Computed values

formula, space group, system, method, ionization potential (IP) [eV]
ordered AlP0.6As0.4, Cm, "(010)-oriented surface, thickness t = 3.9 Å", WC, 5.76